gaseous Te(SiH3)Cl, name: chloro(silyl)tellurium by ωB97M-V without VV10//ωB97X-D3(BJ) -> electric dipole moment 2.05 D
gaseous PtH(CH3)2(cod)(OH), cod: 1,5-cyclooctadiene by ωB97X-D3(BJ) -> electric dipole moment 3.84 D
free pair of neutral tellurium and tungsten atoms, most stable electronic state found, plus sign indicates excess positive charge on the W side by scalar-relativistic r²SCAN -> dipole moment at a separation of 0.4 Å 1.64 D, dipole moment at a separation of 0.45 Å 2.65 D, dipole moment at a separation of 0.5 Å 3.87 D, dipole moment at a separation of 0.6 Å -1.34 D, dipole moment at a separation of 0.7 Å -2.38 D, dipole moment at a separation of 0.8 Å -2.53 D
gaseous [SiMe2]2 by PBE0-D3(BJ) -> electric dipole moment 0.00 D, HOMO level -4.82 eV, calculated H-L gap 4.21 eV, zero-point vibrational energy (ZPVE) 389.3 kJ mol⁻¹, absolute entropy at 298 K (standard state) 418 J/(mol K), strongest infrared absorption peak, harmonic wavenumber 856 1/cm
gaseous IrH(SiH3)(acac)(CO), acac: acetylacetonate by ωB97X-D3(BJ) -> electric dipole moment 4.37 D
gaseous Al(MeCp)Me2, name: dimethyl(methylcyclopentadienyl)aluminium by ωB97M-V without VV10//ωB97X-D3(BJ) -> electric dipole moment 1.32 D
gaseous CrI3 by PBE0-D3(BJ) -> electric dipole moment 0.00 D, HOMO level -7.58 eV, calculated H-L gap 2.76 eV, zero-point vibrational energy (ZPVE) 5.5 kJ mol⁻¹, absolute entropy at 298 K (standard state) 392 J/(mol K), strongest infrared absorption peak, harmonic wavenumber 327 1/cm
free pair of neutral strontium and platinum atoms, most stable electronic state found, plus sign indicates excess positive charge on the Pt side by scalar-relativistic r²SCAN -> dipole moment at a separation of 0.35 Å -2.31 D, dipole moment at a separation of 0.4 Å -2.62 D, dipole moment at a separation of 0.45 Å -0.91 D, dipole moment at a separation of 0.5 Å -1.03 D, dipole moment at a separation of 0.6 Å -2.81 D, dipole moment at a separation of 0.7 Å -4.68 D
gaseous PMe2Br by PBE0-D3(BJ) -> electric dipole moment 2.46 D, HOMO level -6.90 eV, calculated H-L gap 6.03 eV, zero-point vibrational energy (ZPVE) 200.5 kJ mol⁻¹, absolute entropy at 298 K (standard state) 335 J/(mol K), strongest infrared absorption peak, harmonic wavenumber 392 1/cm
gaseous SnF4(NCMe), name: (acetonitrile)tetrafluorotin by ωB97M-V without VV10//ωB97X-D3(BJ) -> electric dipole moment 9.74 D
an isolated pair of neutral Mg and I atoms, lowest electronic state found, positive if the I end is positive by scalar-relativistic r²SCAN -> dipole moment at a separation of 0.2 Å 3.26 D, dipole moment at a separation of 0.25 Å 1.34 D, dipole moment at a separation of 0.3 Å 0.51 D, dipole moment at a separation of 0.35 Å -0.39 D, dipole moment at a separation of 0.4 Å -2.19 D, dipole moment at a separation of 0.45 Å -1.59 D
an isolated pair of neutral Cs and Ta atoms, lowest electronic state found, positive if the Ta end is positive by scalar-relativistic r²SCAN -> dipole moment at a separation of 0.9 Å -5.36 D, dipole moment at a separation of 1 Å -4.20 D, dipole moment at a separation of 1.1 Å -2.93 D, dipole moment at a separation of 1.2 Å -1.96 D, dipole moment at a separation of 1.3 Å -1.04 D, dipole moment at a separation of 1.4 Å -0.57 D
gaseous MoCl5, the monomer of Mo2Cl10, from the crystal with space group Pnma, 4 formula units per primitive cell by rev-vdW-DF2 -> electric dipole moment 0.62 D, lowest ω_harm 50 1/cm
gaseous TeF4, name: tellurium tetrafluoride by ωB97M-V without VV10//ωB97X-D3(BJ) -> electric dipole moment 2.99 D
gaseous GeH3(OtBu) by PBE0-D3(BJ) -> electric dipole moment 1.14 D, HOMO level -7.57 eV, calculated H-L gap 7.33 eV, zero-point vibrational energy (ZPVE) 391.7 kJ mol⁻¹, absolute entropy at 298 K (standard state) 387 J/(mol K), strongest infrared absorption peak, harmonic wavenumber 2132 1/cm
gaseous W(C5Me5)(CF3)(CO)3 (CF3 has SMILES F[C-](F)F), from the crystal with space group Pna21, 4 formula units per primitive cell by rev-vdW-DF2 -> electric dipole moment 7.75 D, W-C bond length (avg.) 2.224 angstrom
free pair of neutral strontium and lutetium atoms, most stable electronic state found, plus sign indicates excess positive charge on the Lu side by scalar-relativistic r²SCAN -> dipole moment at a separation of 1.4 Å -0.79 D, dipole moment at a separation of 1.5 Å -1.02 D, dipole moment at a separation of 1.6 Å -1.25 D, dipole moment at a separation of 1.8 Å -1.88 D, dipole moment at a separation of 2 Å -3.02 D, dipole moment at a separation of 2.2 Å -5.80 D
an isolated pair of neutral Zr and Pd atoms, lowest electronic state found, positive if the Pd end is positive by scalar-relativistic r²SCAN -> dipole moment at a separation of 0.7 Å -3.66 D, dipole moment at a separation of 0.8 Å -4.37 D, dipole moment at a separation of 0.9 Å -4.67 D, dipole moment at a separation of 1 Å -4.93 D, dipole moment at a separation of 1.1 Å -4.94 D, dipole moment at a separation of 1.2 Å -4.55 D
gaseous C10H24Cl2N6Si (SMILES CN(C)C(=N[Si](Cl)(Cl)N=C(N(C)C)N(C)C)N(C)C), from the crystal with space group P21/c, 4 formula units per primitive cell, hypothetical packing copied from the Ge analogue by rev-vdW-DF2 -> electric dipole moment 4.04 D, Si-Cl bond length (avg.) 2.105 angstrom, Si-N bond length (avg.) 1.674 angstrom
gaseous BCl3, from the crystal with space group P63/m, 2 formula units per primitive cell by rev-vdW-DF2 -> electric dipole moment 0.00 D, lowest ω_harm 245 1/cm, B-Cl bond length (avg.) 1.744 angstrom
gaseous P(OH)2 by PBE0-D3(BJ) -> electric dipole moment 2.03 D, HOMO level -5.22 eV, calculated H-L gap 3.67 eV, zero-point vibrational energy (ZPVE) 72.5 kJ mol⁻¹, absolute entropy at 298 K (standard state) 293 J/(mol K), strongest infrared absorption peak, harmonic wavenumber 851 1/cm
free pair of neutral lithium and indium atoms, most stable electronic state found, plus sign indicates excess positive charge on the In side by scalar-relativistic r²SCAN -> dipole moment at a separation of 0.1 Å -0.48 D, dipole moment at a separation of 0.125 Å -0.54 D, dipole moment at a separation of 0.15 Å -0.57 D, dipole moment at a separation of 0.2 Å -0.51 D, dipole moment at a separation of 0.25 Å -0.57 D, dipole moment at a separation of 0.3 Å -0.66 D
gaseous GeH3(SH), name: (sulfanyl)germane by ωB97M-V without VV10//ωB97X-D3(BJ) -> electric dipole moment 1.27 D
free pair of neutral arsenic and tin atoms, most stable electronic state found, plus sign indicates excess positive charge on the Sn side by scalar-relativistic r²SCAN -> dipole moment at a separation of 0.7 Å -0.67 D, dipole moment at a separation of 0.8 Å -0.73 D, dipole moment at a separation of 0.9 Å -0.40 D, dipole moment at a separation of 1 Å -0.15 D, dipole moment at a separation of 1.1 Å 0.03 D, dipole moment at a separation of 1.2 Å 0.19 D
gaseous PtH(SiH3)(CH3)2 by ωB97X-D3(BJ) (remark: a species has a lower, rearranged form) -> electric dipole moment 0.50 D
gaseous IrMeF, name: fluoro(methyl)iridium by ωB97M-V without VV10//ωB97X-D3(BJ) (remark: a ground state's spin is unsure) -> electric dipole moment 3.67 D
free pair of neutral ruthenium and xenon atoms, most stable electronic state found, plus sign indicates excess positive charge on the Xe side by scalar-relativistic r²SCAN -> dipole moment at a separation of 0.35 Å -4.27 D, dipole moment at a separation of 0.4 Å -3.61 D, dipole moment at a separation of 0.45 Å -4.02 D, dipole moment at a separation of 0.5 Å -4.00 D, dipole moment at a separation of 0.6 Å 3.17 D, dipole moment at a separation of 0.7 Å 1.54 D
free pair of neutral selenium and tin atoms, most stable electronic state found, plus sign indicates excess positive charge on the Sn side by scalar-relativistic r²SCAN -> dipole moment at a separation of 1.3 Å -0.66 D, dipole moment at a separation of 1.4 Å -0.57 D, dipole moment at a separation of 1.5 Å -0.40 D, dipole moment at a separation of 1.6 Å -0.16 D, dipole moment at a separation of 1.8 Å 0.53 D, dipole moment at a separation of 2 Å 1.38 D
an isolated pair of neutral Cr and As atoms, lowest electronic state found, positive if the As end is positive by scalar-relativistic r²SCAN -> dipole moment at a separation of 2 Å -3.54 D, dipole moment at a separation of 2.2 Å -3.75 D
free pair of neutral hydrogen and rubidium atoms, most stable electronic state found, plus sign indicates excess positive charge on the Rb side by scalar-relativistic r²SCAN -> dipole moment at a separation of 0.6 Å 3.35 D, dipole moment at a separation of 0.7 Å -0.49 D, dipole moment at a separation of 0.8 Å 0.45 D, dipole moment at a separation of 0.9 Å 1.12 D, dipole moment at a separation of 1 Å 0.97 D, dipole moment at a separation of 1.1 Å 0.90 D
gaseous ZnEtCl by PBE0-D3(BJ) -> electric dipole moment 2.74 D, HOMO level -7.98 eV, calculated H-L gap 7.28 eV, zero-point vibrational energy (ZPVE) 173.3 kJ mol⁻¹, absolute entropy at 298 K (standard state) 331 J/(mol K), strongest infrared absorption peak, harmonic wavenumber 3037 1/cm
gaseous BH2(SMe) by PBE0-D3(BJ) -> electric dipole moment 1.73 D, HOMO level -7.85 eV, calculated H-L gap 6.75 eV, zero-point vibrational energy (ZPVE) 157.0 kJ mol⁻¹, absolute entropy at 298 K (standard state) 285 J/(mol K), strongest infrared absorption peak, harmonic wavenumber 2592 1/cm